1. CsK2Sb2Br9 [P-3m1]: r²SCAN+rVV10 electron mass (in the ab plane) 0.46 m_e, electron mass (along c) 0.37 m_e